Calculated properties

Mg<sub>47</sub>Zn<sub>6</sub>SnN<sub>36</sub> (space group Cm); DFT-r2SCAN; formation energy -0.7 eV per atom